{"formula": "1T-zirconium disulfide", "xc": "r2SCAN meta-GGA", "calculated least direct gap [eV]": 2.00}